According to PBEsol, MnNi4Ge6 (I-42m) has a DOS near EF (about ±0.4 eV) of 0.487 states/eV per atom, a spin polarization around the Fermi energy of -15.46 % and a maximum spin magnetic moment on a single atom of 3.753 μ_B.
According to PBEsol, indium substituting for cobalt in α′-CoFe (site fraction 1/16) has a DOS near EF (about ±0.4 eV) of 0.917 states/eV per atom, a spin polarization around the Fermi energy of -64.02 %, a net magnetic moment of the simulation cell (spin only) of 68.76 μ_B and a maximum spin magnetic moment on a single atom of 2.710 μ_B.
At the r²SCAN+rVV10 level, the Ti-V-Ru-Ni compound Ti₃VRu₈Ni₄ (I4/mmm, No. 139) shows a DOS near EF (about ±0.4 eV) of 0.870 states/eV per atom and a ΔE_mix vs. P4/mmm VRu₂Ni and P4/mmm TiRu₂Ni of -1.941 meV/atom.
At the PBEsol level, a neutral Mo-on-Nb antisite in ZrNbMoN3 (P-3m1) (48-atom cell) shows a DOS near EF (about ±0.4 eV) of 0.402 states/eV per atom.
At the HSE06 level, bismuth substituting for antimony (site 3 of 3) in Y₂ZnSb₄ (yttrium zinc antimonide) (P-4m2, No. 115) (site fraction 1/16) shows a DOS near EF (about ±0.4 eV) of 0.242 states/eV per atom.
At the r²SCAN+SOC level, Ti substituting for Zr (site 3 of 5) in Zr12PdIn3 (P4/mmm) (4.17% Ti) (remark: doubtful: the cells may differ in a second way, such as a distortion that only some of them made, so their differences needn't come from the stated change) shows a DOS near EF (about ±0.4 eV) of 0.959 states/eV per atom.
According to r²SCAN+SOC, the Au-Cu-Mg compound AuCu₄Mg₄ (I4/mmm, No. 139) has a DOS near EF (about ±0.4 eV) of 0.297 states/eV per atom.
According to HSE06, HfRh4Zn2Al (P4/mmm) has a DOS near EF (about ±0.4 eV) of 0.188 states/eV per atom.
According to PBEsol, the neutral platinum vacancy (site 2 of 3) in Co-Pt compound Co₃Pt₅ (Cmmm, No. 65) (periodic cell with 32 atoms) has a DOS near EF (about ±0.4 eV) of 1.260 states/eV per atom, a spin polarization around the Fermi energy of -47.50 %, a net magnetic moment of the simulation cell (spin only) of 29.34 μ_B and a maximum spin magnetic moment on a single atom of 1.963 μ_B.
At the MS-B86bl level, tellurium substituting for sulfur (next to 3 Co and 1 S) in Co₃CuS₈ (cobalt copper sulfide) (R-3, No. 148) (site fraction 1/16) shows a DOS near EF (about ±0.4 eV) of 0.548 states/eV per atom.
At the HSE06 level, a neutral Sc vacancy (next to 4 Hf, 4 Mg and 4 Sc) in Mg3Sc4Hf (P4/mmm) (32-atom cell) shows a DOS near EF (about ±0.4 eV) of 0.689 states/eV per atom.
At the HSE12s level, neutral oxygen at an interstitial site in Ag₂RhBr₆ (silver rhodium bromide) (P-31m, No. 162) (periodic cell with 27 atoms) shows a DOS near EF (about ±0.4 eV) of 0.626 states/eV per atom.
At the r²SCAN level, a neutral Cu vacancy in MgCu4Zn3 (P4/mmm) (32-atom cell) shows a DOS near EF (about ±0.4 eV) of 0.253 states/eV per atom.
According to r²SCAN+SOC, tungsten substituting for molybdenum in Ti-Ta-Mo-Ru compound TiTaMoRu (F-43m, No. 216) (site fraction 1/8) has a DOS near EF (about ±0.4 eV) of 0.652 states/eV per atom.
At the r²SCAN level, the neutral strontium vacancy in Sr-Mg-Ag-Al compound SrMgAgAl₂ (Imm2, No. 44) (periodic cell with 25 atoms) shows a DOS near EF (about ±0.4 eV) of 0.475 states/eV per atom.
At the optB88-vdW level, a neutral nickel-on-antimony antisite defect (4-fold site) in Sr₂Ni₄SnSb₃ (strontium nickel tin antimonide) (P-4m2, No. 115) (periodic cell with 30 atoms) shows a DOS near EF (about ±0.4 eV) of 0.690 states/eV per atom.
According to LDA, ZrMoSi (zirconium molybdenum silicide) (Pnma, No. 62) has a DOS near EF (about ±0.4 eV) of 0.489 states/eV per atom.
At the PBEsol level, a neutral P vacancy in Ga4AlN4P (Imm2) (50-atom cell) shows a DOS near EF (about ±0.4 eV) of 0.115 states/eV per atom.
According to LDA, Mg substituting for Ti in TiCu2 (Fd-3m) (1 in 8) has a DOS near EF (about ±0.4 eV) of 1.140 states/eV per atom, a spin polarization around the Fermi energy of 20.64 %, a net magnetic moment of the simulation cell (spin only) of 8.97 μ_B and a maximum spin magnetic moment on a single atom of 0.894 μ_B.
At the HSE06 level, MgCu₃S₂Te₂ (C2, No. 5) shows a DOS near EF (about ±0.4 eV) of 0.433 states/eV per atom.
According to HSE03, a neutral Cu vacancy in Rh3Cu (I4/mmm) (32-atom cell) has a DOS near EF (about ±0.4 eV) of 0.876 states/eV per atom.
At the LDA level, antimony substituting for tin in Sn₂GeTe₄ (P-1, No. 2) (site fraction 1/10) shows a DOS near EF (about ±0.4 eV) of 0.402 states/eV per atom.
According to MS0, the Cs-Hg compound Cs₅Hg₁₉ (I4/m, No. 87) has a DOS near EF (about ±0.4 eV) of 0.415 states/eV per atom.
At the HSE06 level, the Zr-Ti-Nb compound ZrTi₃Nb₃ (P2₁/m, No. 11) shows a DOS near EF (about ±0.4 eV) of 0.996 states/eV per atom.
According to r²SCAN-L, the neutral nitrogen vacancy in TiMoCN (P6₃mc, No. 186) (periodic cell with 32 atoms) has a DOS near EF (about ±0.4 eV) of 0.434 states/eV per atom, a spin polarization around the Fermi energy of 9.46 %, a net magnetic moment of the simulation cell (spin only) of 7.875 μ_B and a maximum spin magnetic moment on a single atom of 0.593 μ_B.
According to HSE06, Te substituting for Cu in infinite-layer SrCuO2 (P4/mmm) (1 in 8) (remark: doubtful: the average over energy may be far from the value at the Fermi level itself, and can even change the other way) has a DOS near EF (about ±0.4 eV) of 0.111 states/eV per atom.
According to r²SCAN+SOC, SrLaPt2P2 (P-3m1) has a DOS near EF (about ±0.4 eV) of 0.295 states/eV per atom.
At the MS0 level, Sn substituting for Si in Li4Pt3Si (R32) (1 in 4) shows a DOS near EF (about ±0.4 eV) of 0.256 states/eV per atom.
At the r²SCAN-L level, a neutral Al vacancy (site 5 of 9) in Pt4NiCuAl9 (P1) (45-atom cell) shows a DOS near EF (about ±0.4 eV) of 0.477 states/eV per atom.
According to HSE12, oxygen substituting for nitrogen (site 2 of 5) in Hf₃Ti₄C₂N₅ (R3m, No. 160) (6.67% O doping) has a DOS near EF (about ±0.4 eV) of 0.212 states/eV per atom.
According to HSE06, silver substituting for palladium (next to 6 Cu and 8 Pd) in Pd-Cu-Ga compound Pd₇Cu₄Ga (P-3m1, No. 164) (site fraction 1/21) has a DOS near EF (about ±0.4 eV) of 0.267 states/eV per atom.
At the PBEsol+D3(BJ) level, SrAlO₃ (strontium aluminum oxide) (Pm-3m, No. 221) shows a DOS near EF (about ±0.4 eV) of 0.710 states/eV per atom, a modulus of rigidity (Hill average) of 81.97 GPa, a VRH-averaged elastic modulus E of 212.1 GPa, a stiffness matrix element C11 of 303.8 GPa, a stiffness matrix element C12 of 105.2 GPa and a stiffness matrix element C44 of 72.07 GPa.